Yb4Sb2O (I4/mmm) by DFT (PBEsol) (remark: 4f levels left out) => hole mass (harmonic mean over directions) 0.182 m_e, median energy of the optical transitions 3.258 eV
TiNb2Pt4Al (R-3m) by DFT (PBEsol) => energy of formation -0.7 eV/atom
Rb2CuPo2 (Ibam), +1% biaxial strain in the (001) plane by DFT (PBEsol) => density of states within about 0.2 eV of the Fermi level 0.852 states/eV per atom, energy relative to the unstrained cell 0.691 meV/atom, mean in-plane stress, positive in tension 0.319 GPa
KRbCd2Sb2Cl12 (C2), on the lattice of KRbCd2Ir2Cl12 by r2SCAN meta-GGA (remark: doubtful) => hole mass (harmonic mean over directions) 4.229 m_e